{"formula": "Hf₂CN", "sg": "R3̄m, no. 166", "case": "W at the Hf position (W_Hf), 1/14 substitution", "xc": "DFT-r2SCAN", "density of states within about 0.4 eV of the Fermi level [states/eV per atom]": 0.195}
{"formula": "PdTe2", "sg": "P-3m1", "case": "under -1% of biaxial strain in the (0001) plane", "xc": "RPBE", "density of states within about 0.4 eV of the Fermi level [states/eV per atom]": 0.475}
{"formula": "SiC", "sg": "Ama2", "xc": "DFT (LDA)", "density of states within about 0.4 eV of the Fermi level [states/eV per atom]": 0.177}
{"formula": "NbSn3S6Se2", "sg": "P-3m1", "xc": "optB88-vdW", "density of states within about 0.4 eV of the Fermi level [states/eV per atom]": 0.241}
{"formula": "TiTaO₄", "sg": "I4₁md, no. 109", "xc": "DFT-PBEsol", "density of states within about 0.4 eV of the Fermi level [states/eV per atom]": 0.515, "spin polarisation near the Fermi level [%]": 36.97, "largest spin moment on one atom [μB]": 0.403}
{"formula": "Mn₉Ag₂IrN₃", "sg": "P3̄m1, no. 164", "xc": "DFT-r2SCAN", "density of states within about 0.4 eV of the Fermi level [states/eV per atom]": 0.407, "spin polarisation near the Fermi level [%]": -27.52, "largest spin moment on one atom [μB]": 3.602}
{"formula": "Si₄GeC₃", "sg": "P4̄3m, no. 215", "xc": "DFT-PBE", "remark": "doubtful", "density of states within about 0.4 eV of the Fermi level [states/eV per atom]": 0.109}
{"formula": "CaMn₂Sb₂", "sg": "P3̄m1, no. 164", "case": "neutral Ca-on-Sb antisite (Ca_Sb), -2.4% biaxial strain in the (0001) plane of the ordered structure, 30-atom supercell", "xc": "DFT-r2SCAN", "remark": "doubtful", "density of states within about 0.4 eV of the Fermi level [states/eV per atom]": 0.370, "spin polarisation near the Fermi level [%]": 12.96}
{"formula": "KNaAu₄", "sg": "P6₃mc, no. 186", "xc": "DFT-PBE", "density of states within about 0.4 eV of the Fermi level [states/eV per atom]": 0.241, "energy of mixing from KAu2 and NaAu2 in the P63/mmc structure [meV/atom]": 13.01}
{"formula": "Ge2CrWTe6", "case": "sheet", "xc": "DFT-PBEsol", "remark": "doubtful: a missing or small moment may come from starting with too little spin, or none", "density of states within about 0.4 eV of the Fermi level [states/eV per atom]": 0.625, "spin polarisation near the Fermi level [%]": 1.00}
{"formula": "Au₅Sb", "sg": "R32, no. 155", "case": "Sn at the Sb position (Sn_Sb), 1/4 substitution", "xc": "SCAN", "remark": "doubtful", "density of states within about 0.4 eV of the Fermi level [states/eV per atom]": 0.280}
{"formula": "Al4N2SbP", "sg": "Pm", "xc": "DFT-r2SCAN", "density of states within about 0.4 eV of the Fermi level [states/eV per atom]": 0.108}
{"formula": "MoN", "sg": "P63/mmc", "case": "W substituting for Mo (site 2 of 2), 25% W", "xc": "rSCAN", "density of states within about 0.4 eV of the Fermi level [states/eV per atom]": 0.378}
{"formula": "ZrMo₂ Laves phase", "case": "Mn at the Mo position (Mn_Mo), 1/16 substitution", "xc": "DFT-PBE", "density of states within about 0.4 eV of the Fermi level [states/eV per atom]": 0.665}
{"formula": "Pt₃Au", "sg": "Cmmm, no. 65", "case": "Ag at the Pt position (Ag_Pt) (next to 2 Au and 10 Pt), 16.7% Ag-doped", "xc": "DFT-r2SCAN", "density of states within about 0.4 eV of the Fermi level [states/eV per atom]": 0.771}
{"formula": "NbWS₂Se₂", "sg": "Pm, no. 6", "xc": "GFN1-xTB (tight binding)", "density of states within about 0.4 eV of the Fermi level [states/eV per atom]": 0.602}
{"formula": "CoNiSi₂", "sg": "Pmc2₁, no. 26", "case": "As at the Si position (As_Si) (next to 4 Co, 2 Ni and 2 Si), 1/16 substitution", "xc": "DFT-r2SCAN", "density of states within about 0.4 eV of the Fermi level [states/eV per atom]": 0.295}
{"formula": "Fe₂CoPd", "sg": "Pmma, no. 51", "xc": "DFT-PBEsol", "density of states within about 0.4 eV of the Fermi level [states/eV per atom]": 0.787, "spin polarisation near the Fermi level [%]": -58.29, "largest spin moment on one atom [μB]": 2.831}
{"formula": "famatinite-type Cu₃AsSe₄", "xc": "DFT-PBE", "density of states within about 0.4 eV of the Fermi level [states/eV per atom]": 0.448}
{"formula": "RuIrO₄", "sg": "Cmmm, no. 65", "case": "N at the O position (N_O) (next to 2 Ir and 1 Ru), biaxial ε_∥ = -1.5% on (100) ≡ {110}_tet, doping level 1/16", "xc": "DFT-PBEsol", "density of states within about 0.4 eV of the Fermi level [states/eV per atom]": 0.481}
{"formula": "NiCo₂S₄", "sg": "Fd3̄m, no. 227", "xc": "MS2", "density of states within about 0.4 eV of the Fermi level [states/eV per atom]": 0.542}
{"formula": "NbNi2Al", "sg": "Fm-3m", "case": "Zr substituting for Nb, 1 in 8", "xc": "DFT-PBEsol", "density of states within about 0.4 eV of the Fermi level [states/eV per atom]": 0.699}
{"formula": "rock-salt TaC", "sg": "Fm-3m", "case": "neutral C interstitial, 32-atom cell", "xc": "DFT-PBE", "density of states within about 0.4 eV of the Fermi level [states/eV per atom]": 0.298}
{"formula": "NiAs-type PtSn", "case": "Ni at the Pt position (Ni_Pt), 1/16 substitution", "xc": "DFT-PBE", "density of states within about 0.4 eV of the Fermi level [states/eV per atom]": 0.387}